Simulation summary

Na2PaHfTe4 [No. 10] by r²SCAN+rVV10 => spontaneous magnetization 0.13 T, spin polarization of the density of states at the Fermi level 29 %
CsCu2CoBr8 [No. 2] by r²SCAN+U+rVV10 => spontaneous magnetization 0.002 T, spin polarization of the density of states at the Fermi level 66 %